{"formula": "cubic Be₄MnZn", "sg": "F4̄3m", "xc": "PBE", "electronic density of states near the Fermi level (within about 0.2 eV) [states/eV per atom]": 0.328, "DOS spin polarization near EF [%]": -60.63, "largest local magnetic moment (spin contribution) [μ_B]": 2.640}
{"formula": "monoclinic C₂CrMoS₂", "sg": "P2/m", "xc": "PBEsol", "electronic density of states near the Fermi level (within about 0.2 eV) [states/eV per atom]": 0.495}
{"formula": "cubic Ge₂O₆TaTi", "sg": "Fm3̄m", "case": "at p = 16 GPa", "xc": "optB86b-vdW", "electronic density of states near the Fermi level (within about 0.2 eV) [states/eV per atom]": 0.407}
{"formula": "orthorhombic Nb₂Ru₄TaTi", "sg": "Amm2", "xc": "MS2", "electronic density of states near the Fermi level (within about 0.2 eV) [states/eV per atom]": 0.931}
{"formula": "D023 ZrAl3", "sg": "I4/mmm", "case": "-2% biaxial strain in the (001) plane", "xc": "PBEsol", "electronic density of states near the Fermi level (within about 0.2 eV) [states/eV per atom]": 0.246, "total energy per atom referenced to zero strain [meV atom⁻¹]": 12.05, "average in-plane normal stress (+ tensile, − compressive) [GPa]": -5.929}
{"formula": "orthorhombic N₃PW", "sg": "Amm2", "xc": "WC", "remark": "doubtful", "electronic density of states near the Fermi level (within about 0.2 eV) [states/eV per atom]": 0.114}
{"formula": "tetragonal Ti₂W", "sg": "I4/mmm", "xc": "PBEsol", "electronic density of states near the Fermi level (within about 0.2 eV) [states/eV per atom]": 1.704, "mean Fermi speed [10⁵ m/s]": 2.748}
{"formula": "B2 RuSc", "case": "(111)-plane biaxial strain: +3%, cell clamped out of plane", "xc": "PBEsol", "electronic density of states near the Fermi level (within about 0.2 eV) [states/eV per atom]": 0.988, "mean Fermi speed [10⁵ m/s]": 4.903, "total energy per atom referenced to zero strain [meV atom⁻¹]": 28.02, "average in-plane normal stress (+ tensile, − compressive) [GPa]": 9.000}